{"formula": "BePTe₃", "case": "2D slab", "xc": "r²SCAN+D4", "IP [eV]": 5.03}